TaRhP (space group Pnma), (001) surface, 7.1 Å film / vdW-DF2 / calculated band gap: 0.0 eV; vs experimental value: bulk TaRhP (C37 (Co2Si type), Pnma): band gap = 0 eV (a metal, no gap)
Br2Cl4Tl2W (space group C2/m, monoclinic) / HSEsol (remark: doubtful: the run may have ended in a false, metastable or unconverged electronic or spin state) / density of states within about 0.2 eV of the Fermi level: 0.710 states/eV per atom
As2Bi4La3Te2Y5 (space group Cm, monoclinic) / MACE-MPA-0 (machine-learned potential) / transverse speed of sound in a polycrystal: 2.146 km/s / elastic Debye temperature: 225.5 K
InSc4Se8Tl3 (space group R-3m, rhombohedral) / MACE-MPA-0 (machine-learned potential) / elastic Debye temperature: 222.6 K